Simulation summary

TlAuAs2 (#123) was studied in DFT-PBEsol, where its density equals 10.31 g/cm³, its mean distance to the nearest neighbour equals 2.774 Å, its lattice constant a equals 3.572 Å, its lattice constant c equals 6.959 Å and its mean distance from the Au site to its 8 nearest neighbours equals 2.808 Å.

Within DFT-PBEsol, Li2Pt7Pd7 (#5) (biaxially strained by +0.5% in the (001) plane) is found to have a longest distance from Pd to its first shell of neighbours of 2.748 Å and a strain normal to the (001) plane of -0.407 %.

Within DFT-PBE, B2 MgSc (+1.6% [110] uniaxial strain, lateral dimensions fixed) is found to have a density of states within about 0.2 eV of the Fermi level of 1.248 states/eV per atom, a mean Fermi velocity of 3.174 10⁵ m/s, an energy relative to the unstrained cell of 1.783 meV/atom and a uniaxial stress, positive in tension of 1.628 GPa.

GeO2 (#225) (pressurized to 6 GPa) was studied in PW91, where its density of states within about 0.2 eV of the Fermi level equals 0.028 states/eV per atom and its enthalpy relative to the P6222 structure equals 284.4 meV/atom.